Calculated properties

compound & symmetry & system & method & remark & isotropic hf interaction constant a of ⁶⁹Ga [MHz] & b(⁶⁹Ga) (axial hf term, A∥ = a + 2b) [MHz] \\
\hline
wurtzite GaN & - & indium–vacancy complex (In$_{Ga}$–V$_{N}$), charge 0, spin 1/2, about Cs symmetry, nucleus: Ga with 4 N at 1.93 to 1.95 Å, 3.14 Å from the atom with the most spin & PBEsol on HSE06 geometries & the isotropic part lacks core polarization & 87.6 & 4.88 \\
beta-Ga$_{2}$O$_{3}$ & C2/m & aluminum–magnesium complex (Al$_{Ga}$–Mg$_{Ga}$), charge +1, spin 1, on the Ga site with 6 O at a mean 2.00 Å and the Ga site with 6 O at a mean 2.00 Å, about C1 symmetry, nucleus: Ga with 4 O at 1.80 to 1.93 Å, 3.63 Å from the atom with the most spin & PBEsol on HSE06 geometries & the isotropic part lacks core polarization & -30.4 & 0.94 \\